Calculated properties

HSE06+D3(BJ) gives C4H5N3O5 (space group P-1, no. 2) a calculated E_gap of 3.85 eV. revM06 gives C7H7NO2Se4 (space group P2_1/c, no. 14) a calculated E_gap of 3.83 eV. TM predicts that Ni6PdFe5 (space group Immm, no. 71) has a calculated E_gap of 0.00 eV. DFT-HSE06 predicts that Ga2Se2Te (space group I41md) has a calculated E_gap of 2.66 eV.